Simulation summary

r²SCAN+rVV10 run on Li3Hf3Ta2Co5Ge5 (R3m) finished: volume = 13.8 Å³/atom
r²SCAN run on BeZn8As6 (P21) finished: volume = 18.7 Å³/atom
r²SCAN run on NaSc3C (Pm-3m), spin-unpolarized finished: volume = 20.5 Å³/atom
r²SCAN run on lanthanum orthoarsenate (I4_1/amd) finished: volume = 15.0 Å³/atom